{"formula": "trigonal HfZrTi₂S₈", "sg": "P3m1", "xc": "rVV10", "remark": "without LO-TO splitting", "highest optical phonon frequency at Γ [cm⁻¹]": 354}
{"formula": "TiVSi", "sg": "P4/nmm", "case": "-1% uniaxial strain along [100]", "xc": "r²SCAN", "remark": "without LO-TO splitting", "highest optical phonon frequency at Γ [cm⁻¹]": 412}
{"formula": "BaSiO3", "sg": "R-3m", "case": "+1.2% biaxial strain in the (11-20) plane", "xc": "r²SCAN", "remark": "without LO-TO splitting", "highest optical phonon frequency at Γ [cm⁻¹]": 784}
{"formula": "tetragonal La₆Sn₃O₂", "sg": "I4/mmm", "xc": "MACE-MPA-0 (machine-learned potential)", "remark": "without LO-TO splitting", "highest optical phonon frequency at Γ [cm⁻¹]": 246}
{"formula": "orthorhombic BaSr₂CaO₄", "sg": "Cmmm", "xc": "GGA-PBEsol", "remark": "without LO-TO splitting", "highest optical phonon frequency at Γ [cm⁻¹]": 427}
{"formula": "monoclinic MgCdHgTe₃", "sg": "Cm", "xc": "GGA-PBEsol", "remark": "without LO-TO splitting", "highest optical phonon frequency at Γ [cm⁻¹]": 247}
{"formula": "rhombohedral RbGaC₂O₆", "sg": "R-3", "case": "using the RbAlC₂O₆ cell parameters", "xc": "GGA-PBEsol", "remark": "without LO-TO splitting", "highest optical phonon frequency at Γ [cm⁻¹]": 1419}
{"formula": "orthorhombic Ca₃SnF₂", "sg": "Cmcm", "xc": "PET-MAD-S 1.6 (machine-learned potential)", "remark": "without LO-TO splitting", "highest optical phonon frequency at Γ [cm⁻¹]": 411}
{"formula": "NbPt", "sg": "P4/mmm", "xc": "HSE", "remark": "without LO-TO splitting", "highest optical phonon frequency at Γ [cm⁻¹]": 192}
{"formula": "Li2Ga", "sg": "Cmcm", "case": "+2% uniaxial strain along [010]", "xc": "HSE", "remark": "without LO-TO splitting", "highest optical phonon frequency at Γ [cm⁻¹]": 409}
{"formula": "tetragonal CuAl₂Se₄", "sg": "P-42m", "xc": "GGA-PBEsol", "remark": "without LO-TO splitting", "highest optical phonon frequency at Γ [cm⁻¹]": 395}
{"formula": "CoV", "sg": "Pm-3m", "xc": "HSEsol", "remark": "without LO-TO splitting", "highest optical phonon frequency at Γ [cm⁻¹]": 263}
{"formula": "orthorhombic LaYPt₂", "sg": "Amm2", "case": "biaxial ε_∥ = +1.6%, (001) plane", "xc": "HSE", "remark": "without LO-TO splitting", "highest optical phonon frequency at Γ [cm⁻¹]": 153}
{"formula": "tetragonal Mg₆RhAg", "sg": "I4/mmm", "xc": "HSE", "remark": "without LO-TO splitting", "highest optical phonon frequency at Γ [cm⁻¹]": 262}
{"formula": "triclinic Cs₂Hg₃Sn₂S₈", "sg": "P-1", "xc": "GGA-PBEsol", "remark": "without LO-TO splitting", "highest optical phonon frequency at Γ [cm⁻¹]": 345}
{"formula": "tetragonal Sc₃TiIn₄", "sg": "I4/mmm", "case": "using the LuSc₃In₄ cell parameters", "xc": "r²SCAN", "remark": "without LO-TO splitting", "highest optical phonon frequency at Γ [cm⁻¹]": 219}